[HISS] O vacancy in the interfacial region of orthorhombic Hf0.5Zr0.5O2(100) on amorphous SiO2, within orthorhombic-phase Hf0.5Zr0.5O2 at a distance of 0.7 Å from interface 1 (remark: one site in one model; the defect moves or rebonds away from this site; the same calculation in HSE06 missed its lab check): (+2/0) charge transition level above the VBM of orthorhombic Hf0.5Zr0.5O2 = 5.60 eV
[TASK] an O vacancy near the interface of orthorhombic Hf0.5Zr0.5O2(100) on amorphous Al2O3, 5.1 Å into the amorphous Al2O3 from interface 1, at a site bonded to 3 Al (remark: one site in one model; a metastable level in HSE06; the same calculation in HSE06 missed its lab check): (+1/0) charge transition level above the VBM of orthorhombic Hf0.5Zr0.5O2 = 3.37 eV